Simulation summary

We ran DFT-PBEsol on N5 Sc3 Y2 (space group #139) and found that its enthalpy of formation is -1.95 eV per atom.
When Cu4 Zn1 (space group #87) is calculated with r²SCAN+D4 (remark: doubtful: it includes the strain energy of another functional's geometry), the enthalpy of formation is -0.04 eV per atom.
When Al4 As1 B4 P6 Sb1 (space group #44) is calculated with SCAN (remark: doubtful: it includes the strain energy of another functional's geometry), the enthalpy of formation is -0.18 eV per atom.
When C1 Nb1 (space group #216) is calculated with MACE-MPA-0 (machine-learned potential), the enthalpy of formation is 0.01 eV per atom. Experimentally, C1 Nb1 (Fm-3m) has a formation enthalpy of -138.9 kJ/mol (298 K).
We ran PET-MAD-S 1.6 (machine-learned potential) on a two-dimensional crystal of Pt1 S2 Se2 Sn1 (space group #12) (thickness 1 layer) (remark: doubtful: it includes the strain energy of another functional's geometry) and found that its enthalpy of formation is -0.45 eV per atom.
When B12 C2 Ge1 (space group #8) is calculated with MACE-MPA-0 (machine-learned potential), the enthalpy of formation is -0.01 eV per atom.
When Co1 Cu1 Mo1 Ni1 (space group #119) is calculated with PET-OMat-S (machine-learned potential), the enthalpy of formation is 0.12 eV per atom.
When a two-dimensional crystal of Bi1 Ge1 Sb1 Te4 (space group #6) (thickness 1 layer) is calculated with rev-vdW-DF2, the enthalpy of formation is -0.09 eV per atom.